{"compound": "Si_1 on Zr(0001)", "method": "DFT-PBEsol", "remark": "the same calculation in r2SCAN+rVV10 missed its lab check on barriers; probably depends on the cell's size", "activation barrier for atomic exchange between the adatom and the surface layer [eV]": 0.614}
{"compound": "bare Ta(110) surface", "system": "ordered monolayer of the carboxylic acid C12H22O2 (R-COOH → RCOO* + ½ H2, R = undec-10-enyl)", "method": "rev-vdW-DF2", "remark": "this kind of calculation missed its lab check; at one density or more, a carboxylate has bent over, and binds through its carbon too", "grafting density σ with minimum energy per molecule (σ = 3.72, 4.35 or 5.21) [molecules/nm²]": 3.72}
{"compound": "Al2O3 on Al0.25Ga0.75N(0001)", "system": "O atom (bonded to 2 Al at 1.82 to 1.84 Å and 1 Ga at 1.91 Å; 3.7 Å from the defect's centre; 0.9 Å into the amorphous Al2O3 from the interface at the Ga face (0001) of Al0.25Ga0.75N) at interstitial H (charge +1; 0.7 Å into the amorphous Al2O3 from the interface at the Ga face (0001) of Al0.25Ga0.75N) in a stack", "method": "r²SCAN ΔSCF on HSE06 geometries", "remark": "atoms' shifts narrowly missed their lab check; one small model of the interface; the glass has partly ordered; a bond of the stack has broken", "defect-induced shift in the O 1s binding energy of the same atom [eV]": 0.31}
{"compound": "wurtzite GaN", "space_group": "P63mc", "system": "Be on Ga's site next to S on N's site, charge 0, atom: Be with 3 N at 1.75 to 1.76 Å and 1 S at 2.14 Å, part of the defect", "method": "r²SCAN ΔSCF", "remark": "such values missed their lab check, which had only other elements", "Be 1s binding energy minus that of beryllium substituting for gallium in charge state -1 [eV]": 0.43}
{"compound": "reaction HCHO* → CH₂* + O* on Ru(0001) precovered with 1.3 DMPD per nm²", "system": "1.59 nm² cell, dmpd: 2,4-dimethylpentadienyl", "method": "optB88-vdW//rev-vdW-DF2", "remark": "the same calculation in rev-vdW-DF2 missed its lab check on clean surfaces' barriers", "activation energy (Ea) relative to the adsorbed reactant state [eV]": 1.09, "activation barrier for the back reaction starting from separately adsorbed products [eV]": 1.99}
{"compound": "Si-I", "system": "S substitutional, charge +1, spin 1/2, about Td symmetry, nucleus: Si with 4 Si at 2.36 to 2.37 Å, 5.87 Å from the atom with the most spin, mean of 12 alike", "method": "DFT-HSE06", "remark": "the isotropic part lacks core polarization", "²⁹Si A-tensor principal component of least magnitude [MHz]": -12.0, "median-magnitude eigenvalue of A(²⁹Si) [MHz]": -12.1, "²⁹Si principal hyperfine coupling constant of largest magnitude [MHz]": -13.2}
{"compound": "bare α-Al2O3(0001)", "system": "ligand transfer O* + PCl3 → O-PCl2* + Cl*, which hands Cl to a top Al atom (originally bonded to 3 O), 1.37 nm² cell", "method": "HSE06-D3(BJ)//r²SCAN+rVV10", "remark": "not checked against measurements; other bonds change too", "reaction energy referenced to the separated reactants [eV]": -4.93}
{"compound": "loss of one H atom from adsorbed CH₃CC to the Al/Ru-terminated RuAl(110) surface, leaving CH₂CC* and H*", "method": "r²SCAN+rVV10//rev-vdW-DF2", "remark": "the same calculation in rev-vdW-DF2 missed its lab check; the slab's lower magnetic state isn't used", "activation energy (Ea) relative to the adsorbed reactant state [eV]": 0.70}
{"compound": "O on C's site with added H near the interface of nitrided SiO2 on the polar faces of 4H-SiC", "system": "interface 1, nitrided SiO₂ against the Si face ((0001)) of 4H-SiC, 3.3 Å into the 4H-SiC", "method": "DFT-HSE06", "remark": "one site in one model; this method missed its lab check", "A_iso(29Si) of the atom with the highest spin population, q = 0 [MHz]": -455.2}
{"compound": "the gas-phase abstraction Co(acac)2 + CH3 → Co(CH3C(O)CHC(CH2)O)(acac) + CH4", "system": "acac: acetylacetonate", "method": "transition-state theory with Eckart tunneling on ωB97M-V//ωB97X-D3(BJ)", "remark": "not checked against measurements", "base-10 logarithm of the limiting high-pressure rate constant k∞ in cm³ molecule⁻¹ s⁻¹ at 100 °C": -17.6, "base-10 logarithm of the limiting high-pressure rate constant k∞ in cm³ molecule⁻¹ s⁻¹ at 200 °C": -16.7, "base-10 logarithm of the limiting high-pressure rate constant k∞ in cm³ molecule⁻¹ s⁻¹ at 300 °C": -16.0, "base-10 logarithm of the limiting high-pressure rate constant k∞ in cm³ molecule⁻¹ s⁻¹ at 400 °C": -15.5}
{"compound": "the aqueous cleavage of the Hf-N bond of Hf(NH2)3-NHHf(NH2)3 (a cluster model of a nitrogen-rich nitride of Hf) by H3PO4", "system": "3 further explicit waters, etchant at 1 mol/L, a path on which the metal first binds the new group", "method": "PBE0-D3(BJ)/SMD//B3LYP-D4", "remark": "this method missed its lab check; the metal has fewer neighbors than in many solids, so may react far more easily than its film; the metal may hold too few waters; ωB97M-V's barriers on metals are below measured ones; forms with a further bridge, which can be much lower, were left out", "maximum Gibbs energy rise from the reactants or any on- or off-path minimum to a later transition state at 25 °C [kJ mol⁻¹]": 71.0, "common logarithm of the transition-state theory (TST) rate per bond per second in 1 molar etchant at 25 °C": 0.4}
{"compound": "ZrSiO4", "space_group": "I41/amd", "system": "La on Zr's site next to La on Zr's site, charge +2, spin 2, about C2 symmetry, nucleus: O with 1 Si at 1.65 Å and 2 Zr at 2.20 to 2.30 Å, 2.3 Å from the atom with the most spin, mean of 2 alike", "method": "DFT-HSE06", "remark": "the defect's images may have set the spin's place", "¹⁷O isotropic hyperfine coupling constant [MHz]": -11.4, "¹⁷O dipolar hyperfine coupling T (A∥ = a_iso + 2T) [MHz]": -11.8, "¹⁷O NQCC [MHz]": 3.51, "η_EFG": 0.65, "spin density integrated over the atom's Voronoi cell [electrons]": 0.283, "l = 0 projected spin population in the atom's PAW sphere [electrons]": 0.007}
{"compound": "rock-salt PbSe", "space_group": "Fm-3m", "system": "interstitial C", "method": "DFT-HSE06", "remark": "a lower state may be missing; spin-orbit coupling matters here, and is left out; a charge may not be stable; this method missed its lab check", "transition level ε(+4/+2) measured from the VBM [eV]": 0.10, "transition level ε(+4/+2) measured down from the CBM [eV]": 0.62, "transition level ε(+2/0) measured from the VBM [eV]": 0.21, "transition level ε(+2/0) measured down from the CBM [eV]": 0.51, "transition level ε(0/−2) measured from the VBM [eV]": 0.52, "transition level ε(0/−2) measured down from the CBM [eV]": 0.20}
{"compound": "O loss from CH₃NC(CH₃)(O)NCH₃* to give Me-amd* + O* on the Co(0001) facet", "system": "Me-amd: N,N'-dimethylacetamidinate", "method": "RPBE//rev-vdW-DF2", "activation energy (Ea) relative to the adsorbed reactant state [eV]": 0.17}
{"compound": "reaction of HF with In(OH)₂(H₂O)–AsH₂ (model compound for InAs) that cleaves the In–As linkage in aqueous solution", "system": "no further explicit waters, etchant at 1 mol/L, an alternative to the lowest path found, a path on which the metal first binds the new group", "method": "ωB97M-V/C-PCM//B3LYP-D4", "remark": "this method missed its lab check; the metal has fewer neighbors than in many solids, so may react far more easily than its film; the metal may hold too few waters; ωB97M-V's barriers on metals are below measured ones", "largest free energy barrier at 25 °C measured from the reactants or any preceding minimum [kJ mol⁻¹]": 136.5}
{"compound": "a-In-Ga-O (cation ratio In:Ga = 3:1)", "system": "In atom (bonded to 6 O; 3.29 Å from the defect) at interstitial H (charge -1; as H on metal; nearest metals In at 1.8 Å, Ga at 2.1 Å, In at 2.7 Å, In at 2.9 Å and In at 3.3 Å)", "method": "DFT-r2SCAN", "remark": "such values missed their lab check, which had only other elements; a learned potential made the glass; usually not the lowest form at this charge", "¹¹⁵In NQCC (C_Q) [MHz]": -185, "quadrupolar asymmetry": 0.21}
{"compound": "Ga dangling bond (backed by two As and one O) with added Cl near the interface of Al2O3 on Ga-terminated GaAs(001)", "system": "depth 0.7 Å in GaAs from interface 1, upper cation-terminated GaAs(001)/Al₂O₃ interface", "method": "HISS", "remark": "one site in one model; the site was built around H, so may be tight; a lower structure may be missing; the passivant also bonds to other atoms; not checked against measurements", "passivation reaction energy Er (products minus reactants) using Cl₂ molecules as the reference, with the Fermi level halfway between the GaAs band edges [eV]": -1.83, "passivation reaction energy (negative if exothermic) from HCl, releasing 1/2 H₂, Fermi level at mid-gap of GaAs [eV]": -0.81}
{"compound": "amorphous AlF3", "system": "ligand transfer F* + AlH(CH3)2 → H* + AlF(CH3)2, which hands H to a top Al atom (originally bonded to 5 F), 1.39 nm² cell", "method": "rev-vdW-DF2//r²SCAN+rVV10", "remark": "r2SCAN+rVV10 missed its lab check on barriers; a higher saddle may lie on the way; one site of one small amorphous model; the barrier may be largely the molecule's release from another site", "activation energy Ea, referenced to the adsorbed state [eV]": 0.84, "ETS relative to the separated reactants [eV]": -0.90, "transition-state energy relative to the adsorbed products [eV]": 0.43}
{"compound": "Ni₃Si", "space_group": "Pm3̄m", "system": "vacancy-assisted Fe migration, Ni sublattice, paired with V_Ni, rich limits at the elemental references or the onset of spontaneous vacancy formation, other compounds not considered", "method": "DFT-r2SCAN", "remark": "this method missed its lab check; an upper bound; diffusion in real samples may be far faster", "Q with thermal equilibrium vacancies (Ni-rich limit) [eV]": 2.65, "Q with thermal equilibrium vacancies (Si-rich limit) [eV]": 2.07}
{"compound": "reaction Ir(C2H4)2(acac)* → Ir(C2H4)(acac)* + C2H4* on Ir(211) precovered with 2.2 B per nm²", "system": "1.82 nm² cell, acac: acetylacetonate", "method": "harmonic transition-state theory on RPBE//rev-vdW-DF2", "remark": "it may split as it lands; DFT didn't follow the whole path; may be too fast, as any rise to the separated fragments isn't counted", "log10(k1/s⁻¹), forward step, T = 200 °C": 11.4, "log10(k1/s⁻¹), forward step, T = 300 °C": 11.8, "log10(k1/s⁻¹), forward step, T = 400 °C": 12.1}
{"compound": "amorphous oxide with a metal composition of In:Ga:Zn = 1:2:1", "system": "O atom (bonded to 2 In and 2 Ga; 3.71 Å from the defect) at interstitial H (charge -1; as H on metal; nearest metals Zn at 1.6 Å, Zn at 1.8 Å, Zn at 2.9 Å, In at 3.3 Å and Ga at 3.5 Å)", "method": "LAK on r²SCAN geometries", "remark": "such values missed their lab check; a learned potential made the glass; usually not the lowest form at this charge; includes a lasting rearrangement of the glass", "¹⁷O quadrupole coupling C_Q (eQV_zz/h) [MHz]": 2.69}
{"compound": "surface reaction HI* + O* → OH* + I* at the Si-terminated HfSi(210) facet (axis convention b < c < a)", "method": "optB88-vdW//rev-vdW-DF2", "remark": "not checked against measurements", "surface reaction energy ΔE, each adsorbate in its own cell [eV]": -0.63}
{"compound": "zinc-blende GaAs", "system": "interstitial N atom, M_tot = 1 μ_B at q = 0, M_tot = 0 μ_B at q = -1", "method": "HISS", "remark": "from an extrapolated curve; such barriers missed their lab check, and real ones can be far lower", "classical electron capture barrier at charge 0 from the configuration coordinate diagram [eV]": 0.07}
{"compound": "near-interfacial O_i defect in an a-HfO₂/a-InGaZnO₄ stack", "system": "0.0 Å deep into amorphous HfO₂ (interface 1), Q = +2 bonded to 2 O, Q = -2 bonded to 1 Ga + 1 Hf + 1 Zn", "method": "DFT-HSE06", "remark": "one site in one model; includes a wider rearrangement of the stack; the defect moves or rebonds away from this site; its depth differs with its charge; this method missed its lab check", "spacing of the (q/q−1) and (q+1/q) charge transition levels, U_eff = ε(q/q−1) − ε(q+1/q), at q = +1 [eV]": 0.28}